Formula, Symmetry, Theory, Formation energy from the elements [eV/atom]
Ga5Al2Sb7, "I-4m2, tetragonal", PBEsol, -0.11
La2Ni3Pd3Au, "Cm, monoclinic", HSE06, -0.57